HSE06 on r2SCAN+rVV10 geometries run on wurtzite Al0.75Sc0.25N with substitutional Zn on 18.8% of cations, charge-compensated by N vacancies on 6.25% of the N sublattice, no applied stress, one quasirandom Al27Sc12Zn9N45 supercell, lowest-energy route found for polarity inversion of 48 f.u., path unconstrained (remark: not checked against measurements) finished: ferroelectric switching barrier = 46.0 meV per formula unit
r2SCAN run on Σ9 (114)[1-10] symmetric tilt grain boundary in bcc W, pulled along its normal at 0 K with the lateral lattice held, 34-site bicrystal 4.5 Å across at its narrowest with boundaries 13 Å apart, 520 eV cutoff, strain counted from the clean bicrystal's length finished: distance between the W-W neighbours that the load stretches most (at 0% strain) = 3.18 Å, radius of the largest cavity at a strain of 0%, from its centre to the nearest nucleus = 2.2 Å
r2SCAN-D4/SMD//B3LYP-D4 with no outer waters run on aqueous conversion of [Mn(C2H8N2)(H2O)4]²⁺ (octahedral, sextet, ligand bound by 2 amine N) to [Mn(C2H8N2)(H2O)3]²⁺ (trigonal bipyramidal, sextet, ligand bound by 2 amine N), balanced by liquid water; ligand, in any protonation state: ethylenediamine (remark: not checked against measurements) finished: ΔG° at 25 °C = 15.2 kJ mol⁻¹
r2SCAN ΔSCF on r2SCAN+rVV10 geometries run on clean Ru(0001), C atom (bonded to 3 H and C; one of 3 alike) of intact adsorbed tBuNH2, coverage = 0.99/nm2 (remark: not checked against measurements) finished: core-level C 1s binding-energy shift (relative to C bonded to 3 H and C in gaseous tBuNH2, after adding the adsorbate-free surface's work function) = -0.64 eV, initial-state part of the C 1s shift (relative to C bonded to 3 H and C in gaseous tBuNH2, after adding the adsorbate-free surface's work function) = 1.77 eV, final-state (screening) part of the C 1s shift (relative to C bonded to 3 H and C in gaseous tBuNH2, after adding the adsorbate-free surface's work function) = -2.41 eV
optB88-vdW//rev-vdW-DF2 run on the reaction SiHCl* → SiCl* + H* on Ni-terminated δ-Ni2Si(100) (axes b < a < c) (remark: not checked against measurements) finished: reaction energy with each species adsorbed separately = 0.12 eV
HSE06 run on α-quartz silica (space group P3221), Ge_{Si}–V_{O} center, charge +1, spin 1/2, about C1 symmetry, nucleus: O with 2 Si at 1.61 Å, 4.28 Å from the atom with the most spin (remark: this charge is never the stable one) finished: isotropic ¹⁷O HFCC = -5.10 MHz, anisotropic ¹⁷O hyperfine coupling constant b (A∥ = a + 2b) = -0.65 MHz, C_Q(¹⁷O) = -5.39 MHz, EFG asymmetry (V_xx − V_yy)/V_zz = 0.20, net spin within the atom's Voronoi cell = 0.004 electrons, local s-channel spin population (PAW-sphere projection) = 0.001 electrons
RPBE run on a 6-atom Ru cluster on bare ZrN(100), unreacted with the surface (remark: the same calculation in r2SCAN+rVV10 missed its lab check; the program warned about an electronic state; the flat form isn't level) finished: energy of the heaped or upright form less the flat-lying form = -0.97 eV
r2SCAN run on α-alumina (space group R-3c), Cl_{O}–V_{O} center, charge +1, atom: Al with 3 O at 1.79 to 2.10 Å and 1 Cl at 2.19 Å, 1.4 Å from the defect finished: ground-state q_Bader(Al) = 1.18 e, Al Bader charge variation ΔQ with respect to the perfect lattice = -1.33 e
PBE0-D3(BJ)/SMD//B3LYP-D4 run on wet-etch step in which aqueous HF2⁻ breaks the Si-Sn bond of the SiGeSn cluster model SiH2(OH)-SnH3, 3 extra explicit H2O, [etchant] = 1 M, direct route, no adduct (remark: this method missed its lab check; the change with temperature is unreliable) finished: log10 of the Eyring rate constant per bond (s⁻¹) at 80 °C and 1 M etchant = 3.0
ωB97M-V//ωB97X-D3(BJ) run on gaseous HfCl2(NEtMe)⁺, rearranged, cation of: dichloro(ethylmethylamido)hafnium finished: GS spin multiplicity = 1
harmonic transition-state theory on RPBE//rev-vdW-DF2 run on reaction Ir(EtCp)(cod)* → Ir(cyclo[CCH2CH2CHCHCH2CH2CH])(EtCp)* + H* on Ir(111) precovered with 7.4 O per nm², 1.61 nm² cell, cod: 1,5-cyclooctadiene (remark: any barrier to entering the layer is left out; may be too fast, as any rise to the separated fragments isn't counted) finished: base-10 logarithm of the reaction probability per incident gas molecule at 300 °C, if not blocked by the layer = -22.3
RPBE run on H diffusion along the coincidence interface of Rh(111) with Al-terminated α-Al2O3(0001), matched at 3:1 surface cells, rotated by 30°, Al2O3 strained by -2.2% and -2.2% (remark: the same calculation in r2SCAN missed its lab check; an idealized interface; the cell's two interfaces act on each other across the thin layer) finished: sum of migration energy along [-101] and any defect formation energy = 0.23 eV, sum of migration energy along [1-21] and any defect formation energy = 0.23 eV, minimum activation energy over directions, referenced to bulk diffusion = -0.14 eV, difference between grain-boundary and bulk activation energies plus segregation energy (lowest-barrier direction) = -0.16 eV
HSE06 ΔSCF on r2SCAN+rVV10 geometries run on ZrO2(-111) (monoclinic, hydroxylated, bridging OH at 4.5 nm⁻²), C atom (in C6H18N3Zr; bonded to 3 H and N; one of 6 alike) of the adsorbed product of the step O-H* + Zr(NMe2)4 → O-Zr(NMe2)3* + HNMe2, coverage = 0.75/nm2 (remark: not checked against measurements; the product may have lower forms) finished: ΔBE(C 1s) relative to C bound to 3 H and N in Zr(NMe2)4(g) = -0.88 eV
r2SCAN run on a-InGaZnO4 at a low density of 5.53 g/cm³, 10 O atoms (those within 4 Å of the defect) at interstitial H (charge -1; as H on metal; nearest metals Ga at 1.7 Å, Zn at 1.8 Å, Zn at 2.1 Å, Zn at 3.3 Å and Ga at 3.7 Å) (remark: not checked against measurements; a learned potential made the glass; usually not the lowest form at this charge; includes a lasting rearrangement of the glass; without the cell's charged background, about 0.2 eV higher per unit of positive charge) finished: mean initial-state chemical shift in O 1s binding energy with respect to the same sites in the defect-free host = -0.20 eV
harmonic transition-state theory on r2SCAN+rVV10//rev-vdW-DF2 run on *AlFI → *AlF + *I on the Al/Rh-terminated RhAl(110) facet (remark: the same calculation in rev-vdW-DF2 missed its lab check on barriers; DFT didn't follow the whole path) finished: log10 of the reverse rate coefficient in s⁻¹ per surface site at 300 °C, for unit coverages of the reacting species = 6.3
r2SCAN+rVV10 run on clean Si(001)-2×1, strained by −3.0% in its plane, reaction Sn (adatom) + Si (top layer) → Sn (top layer) + Si (adatom) (an adatom's exchange into the top layer), 2.22 nm² cell (remark: not checked against measurements) finished: reaction energy (negative = exothermic) = 0.59 eV, reaction energy for forming the product at the most favourable site found = 0.26 eV
ωB97M-V//ωB97X-D3(BJ) run on gas-phase dissociation GaMe(OAc)⁻ → Ga(OAc) + CH3⁻ (remark: not checked against measurements) finished: D(0 K) = 2.49 eV
r2SCAN run on Sn solute atom at the Σ9 (221) symmetric tilt grain boundary about the [1-10] axis in body-centred cubic Mo, substitutional at the most compressed Mo site, one solute per 0.89 nm² (remark: this method missed its lab check) finished: solute binding energy relative to a substitutional site in bulk Mo, negative if bound = -0.35 eV
LC-ωPBE-D3(BJ)/SMD//B3LYP-D4 run on aqueous-phase reaction of HF, aided by H3O⁺, with the silicon nitride model compound Si(NHSiH3)(NH2)2-NHSiH3 to break the Si–N bond, associative mechanism, 3 additional explicit waters, preformed etchant complex at 1 mol/L (remark: this method missed its lab check; probably overstates the barrier, as another protonated group would leave first; ωB97M-V's Si-N barriers are far below those from measured etch rates) finished: Gibbs energy of activation at 25 °C taken as the largest increase from the reactants or any preceding minimum = 47.8 kJ mol⁻¹, log10 of the Eyring rate constant per bond (s⁻¹) at 25 °C and 1 M preassociated etchant = 4.4
ωB97M(2)//PBE0-D3(BJ) run on gas-phase reaction Ti(CH3)Cl3 → Ti(CH3)Cl2 + Cl (remark: not checked against measurements) finished: reaction enthalpy at 298 K = 413.4 kJ mol⁻¹
PBEsol run on tantalum nitride (TaN) (space group P-6m2), randomly placed Si atoms on Ta sites, 11.8 defects per 100 lattice sites, i.e. 24% of the Ta sublattice (remark: many defects may have changed form on relaxing) finished: mass density = 12.4 g/cc, ΔV/V_0 vs. the defect-free crystal with equal site count (uncertainty ≥ 0.5 percentage points) = 0.2 %
LAK on r2SCAN geometries run on non-crystalline In-Ga oxide of metal composition In:Ga = 2:1, O atom (bonded to 2 In and 1 Ga; 3.96 Å from the defect) at interstitial H (charge -1; as a hydroxyl; nearest metals In at 2.5 Å, Ga at 2.5 Å, In at 2.6 Å, In at 2.6 Å and In at 2.9 Å) (remark: such values missed their lab check; a learned potential made the glass; it may ionize in a larger cell; metals trap two of the electrons, and in HSE06 such forms are almost never as stable as charge +1; includes a lasting rearrangement of the glass) finished: C_Q (e²qQ/h) of ¹⁷O = 4.27 MHz
harmonic transition-state theory on r2SCAN+rVV10//rev-vdW-DF2 run on Al(CH3)Br* → AlBr* + CH3* on Al-terminated γ-TiAl(110) (remark: the same calculation in rev-vdW-DF2 missed its lab check on barriers; the slab's lower magnetic state isn't used) finished: log10(k_f/s⁻¹) at 200 °C = 7.8, log10(k_f/s⁻¹) at 300 °C = 8.6, log10(k_f/s⁻¹) at 400 °C = 9.1, log10 of the reverse rate coefficient in s⁻¹ per surface site at 300 °C, for unit coverages of the reacting species = 11.7
rev-vdW-DF2 run on Al(CH3CH(CH2)CH3)F fragment adsorbed on the (110) surface of IrAl terminated by both aluminum and iridium finished: minimum adsorbate–surface Al–Ir distance = 2.55 Å, shortest aluminum-aluminum bond from adsorbate to surface = 2.72 Å, minimum adsorbate–surface F–Al distance = 1.92 Å, adsorbate Al–C bond length = 1.97 Å, max. C-C bond length (adsorbate) = 1.54 Å, adsorbate Al–F bond length = 1.83 Å